First-principles data

We ran r2SCAN on GaAl2InPAs3 in Pm and found that its ΔH_mix relative to GaAl₃PAs₃ (Pmm2) and GaIn₃PAs₃ (Pmm2) is 6.429 meV/atom.